Computed values

HISS predicts that V_O–S complex near the a-Al2O3/a-InGa3Zn2O8 interface (0.3 Å into the amorphous InGa3Zn2O8 from interface 1) (remark: one site in one model; shallow levels aren't counted; includes a wider rearrangement of the stack) has a preferred charge state for a Fermi level at the valence band top of amorphous InGa3Zn2O8 of 4 e and a stable charge state at the CBM of amorphous InGa3Zn2O8 of 0.00 e.

HISS predicts that an O vacancy with 2 N in place of 2 O beside it near the interface of amorphous HfO2 on amorphous InGa3Zn2O8 (0.7 Å into the amorphous InGa3Zn2O8 from interface 1) (remark: one site in one model; shallow levels aren't counted; the defect moves or rebonds away from this site; includes a wider rearrangement of the stack) has a preferred charge state for a Fermi level at the valence band top of amorphous InGa3Zn2O8 of 4 e and a stable charge state at the CBM of amorphous InGa3Zn2O8 of 0.00 e.